Calculated properties

KC8 (space group P6/mmm) by PBEsol -> ρ_calc 2.01 g/cm³, DOS(E_F) 0.25 per eV per atom